substrate-free ZrO<sub>2</sub> film 2 cation layers thick, cut parallel to the (001) plane of the tetragonal P42/nmc crystal, indexed on a 3.6 × 3.6 × 5.2 Å cell, in-plane lattice relaxed, with areas as cut, bare by HSE06 on r²SCAN+rVV10 geometries (remark: this method missed its lab check; the k-mesh can miss a band edge) -> ionization energy from the bulk VBM averaged over both surfaces 8.66 eV
rock salt Al0.83Sc0.17N with Y on 12.5% of the cation sites, stress-free, one quasi-random Al34Sc8Y6N48 cell by PBEsol (remark: the same calculation in r2SCAN+rVV10 missed its lab check) -> energy above the wurtzite phase 142.3 meV per formula unit
Langmuir–Hinshelwood step acac(a) + N<sub>2</sub>H<sub>4</sub>(a) → Hacac(a) + NH<sub>2</sub>NH(a) over Cu(111), Hacac: acetylacetone (enol), acac: acetylacetonate by RPBE//rev-vdW-DF2 (remark: a lower minimum lies just before the saddle) -> reaction barrier referenced to the separately adsorbed reactants 0.38 eV
gas-phase dissociation TaCl3(OMe) → TaCl2(OMe) + Cl by B2GP-PLYP-D3(BJ)//ωB97X-D3(BJ) (remark: not checked against measurements) -> bond dissociation energy at 0 K 4.32 eV
(0001)-oriented β-Si<sub>3</sub>N<sub>4</sub> covered by NH<sub>2</sub> and NH species at respective areal densities of 6.0 and 6.0 per nm², etch step (*N)2SiF2 + HCOOH(g) → (*N)SiF2(OCHO) + *NH (HCOOH breaking the Si-N back bond; once the site has reacted with 1 HF; the site also has a dative bond to *NH2), 1.50 nm² cell by r²SCAN+rVV10 (remark: this method missed its lab check on barriers; other bonds change too) -> energy barrier for the reverse reaction 3.21 eV
gas-phase ion-pair formation e⁻ + SiI(NMe2)2 → Si(NMe2)2⁺ + I⁻ + e⁻ by r²SCAN-D4//ωB97X-D3(BJ) (remark: not checked against measurements) -> thermochemical threshold at 0 K 6.01 eV
gas-phase dissociative electron attachment e⁻ + Zr(NMe2)(OH)3 → Zr(OH)3 + NMe2⁻ by B2GP-PLYP-D3(BJ)//ωB97X-D3(BJ) (remark: not checked against measurements) -> thermochemical threshold at 0 K 3.28 eV
amorphous In-Ga-Zn oxide (In:Ga:Zn = 4:2:3), O atom (bonded to 2 In and 1 Ga; 3.24 Å from the defect) at an O vacancy holding two H (charge +2; as one H on metal and a hydroxyl; the missing O was bonded to 2 In and 2 Ga; nearest metals Ga at 1.8 Å, Ga at 2.2 Å, In at 2.4 Å, In at 2.5 Å and Zn at 3.5 Å) by LAK on r²SCAN geometries (remark: such values missed their lab check; a learned potential made the glass) -> ¹⁷O QCC (C_Q) 3.88 MHz
an O vacancy near the interface of HfO2/SiO2 on Si(110), 3.5 Å into the amorphous HfO2 from interface 2, the first interface of SiO2 with HfO2, at a site bonded to 3 Hf by HSE06 (remark: one site in one model; the defect moves or rebonds away from this site; this method missed its lab check) -> isotropic Hf-177 hyperfine coupling constant of the atom with the largest spin density, charge state +1 195.6 MHz
vacant O site in amorphous In–Zn oxide (In:Zn = 1:1), 162-atom sample no. 4 by r²SCAN + transition-state theory (remark: a learned potential made the glass; not checked against measurements) -> log10 of the effective defect diffusivity in cm²/s at 400 °C, Fermi level at the conduction band minimum, including trapping at charge 0 -11.2
C2H2 adsorbed on Al/Ni-terminated NiAl(110) precovered with 12.8 Al per nm², 0.94 nm² cell by RPBE//rev-vdW-DF2 (remark: the same calculation in rev-vdW-DF2 missed its lab check on clean surfaces) -> adsorption energy (negative values indicate binding) -1.38 eV, adsorption energy relative to that on the clean surface (positive = destabilized) 0.08 eV
step with initial state cyclo[CCHCHCHCH]* and final state CHCHCHCHC* on Rh (111) by RPBE//rev-vdW-DF2 -> transition-state energy relative to the adsorbed reactant 0.89 eV
amorphous indium gallium zinc oxide with an atomic ratio of In:Ga:Zn = 4:1:1, O atom (bonded to 2 In and 2 Ga at 1.86 to 2.29 Å), defect-free, quenched sample 1 by r²SCAN with semicore states (remark: such values missed their lab check; a learned potential made the glass) -> ¹⁷O QCC (C_Q) -2.46 MHz
amorphous InGaZnO<sub>4</sub> containing an H_i defect, 168-atom sample no. 4 by r²SCAN + transition-state theory (remark: a learned potential made the glass; not checked against measurements) -> H/D isotope effect on diffusivity (D<sub>H</sub>/D<sub>D</sub>) at 100 °C 2.0, H/D isotope effect on diffusivity (D<sub>H</sub>/D<sub>D</sub>) at 200 °C 1.8, H/D isotope effect on diffusivity (D<sub>H</sub>/D<sub>D</sub>) at 300 °C 1.6, H/D isotope effect on diffusivity (D<sub>H</sub>/D<sub>D</sub>) at 400 °C 1.6
CH<sub>3</sub>F on clean CoSi<sub>2</sub>(111) with a Si-Co-Si trilayer termination, coverage 0.91 per nm², intact by r²SCAN+rVV10 -> E<sub>def</sub>(surface) 0.00 eV, adsorbate distortion energy 0.00 eV, ΔE<sub>int</sub> of the deformed adsorbate and slab -0.20 eV, nonlocal dispersion contribution to the adsorption energy -0.12 eV, ΔZPVE upon adsorption 0.02 eV, ω<sub>max</sub> of the adsorbate (harmonic) 3125 cm^-1
aqueous-phase Si-Si bond-breaking reaction of OH⁻ with the Si(OH)-Si dimer of a nine-atom Si(100) cage saturated with hydrogen (a cluster model of silicon), 3 further explicit waters, etchant at 1 mol/L, direct path with no adduct by B3LYP-D4/C-PCM (remark: this method missed its lab check; a lower path may exist) -> Gibbs free energy increase at 25 °C between the two points that define the ωB97M-V barrier 75.7 kJ/mol
gaseous MoCp(CO)2(NO), name: dicarbonyl(cyclopentadienyl)(nitrosyl)molybdenum by ωB97X-D3(BJ) -> zero-point vibrational energy (ZPVE) 3.015 eV
two-atom system of uncharged Na and Ga in free space, lowest electronic state found, spin-unrestricted by scalar-relativistic LDA (remark: unlike r2SCAN's) -> N<sub>α</sub> − N<sub>β</sub> at R = 0.7 Å 2, N<sub>α</sub> − N<sub>β</sub> at R = 2.6 Å 0.00
vacancy-compensated HfO<sub>2</sub>:La (space group Pca21, 6.25 at.% La on a cation basis, 1.56% of O sites empty, dopants filling neighboring cation planes ⊥ c in turn), stress-free, Hf30La2O63 cell, uniform polarization reversal with the polar and spacer layers swapping roles by r²SCAN+rVV10 (remark: this method missed its lab check; real films switch at far lower fields) -> intrinsic E<sub>c</sub> from the steepest slope of the path (forward) 14.9 MV/cm, intrinsic coercive field from the maximum slope of the switching path, backward 14.3 MV/cm
Ruddlesden-Popper Sr2TiO4 with 1 Ca for Sr in 4 formula units, stress-free, space group Cm, the ideal Ruddlesden-Popper cell's axes a ≤ b by PBEsol on r²SCAN+rVV10 geometries (remark: this method missed its lab check) -> optical dielectric constant along the a axis 5.14, ε<sub>∞</sub> along b 5.13, optical dielectric constant along the c axis 4.83
rearranged form of amorphous SiO2 with F, one impact of a neutral 15 eV Ar atom, incident along the normal, on a line that passes 0.56 Å from F 1.4 Å below the top and 0.92 Å from Si 2.3 Å below the top, slab at 0 K, at the moment of the greatest force on the projectile by r2SCAN (remark: not checked against measurements; one trajectory, not a mean; a learned potential made the glass) -> potential energy relative to the slab at rest and the projectile at infinity 5.43 eV
gas-phase dissociation SiMe3⁺ → SiMe2⁺ + CH3 by ωB97M-V//ωB97X-D3(BJ) (remark: not checked against measurements) -> energy of dissociation at 0 K 4.27 eV
gaseous IrOCl3, name: trichlorooxoiridium by binary-encounter-Bethe (BEB) theory on Hartree-Fock orbitals with an ωB97M-V threshold (remark: not checked against measurements; Hartree-Fock's electronic state may differ from DFT's) -> total electron-impact ionization cross section at 100 eV 14.1 Å², total electron-impact ionization cross section at 200 eV 11.5 Å², total electron-impact ionization cross section at 500 eV 6.84 Å², total electron-impact ionization cross section at 1000 eV 4.18 Å²
O atom loss from gaseous LuOF to form LuF by PBE0-D3(BJ)//ωB97X-D3(BJ) (remark: not checked against measurements) -> bond dissociation energy at 0 K 5.09 eV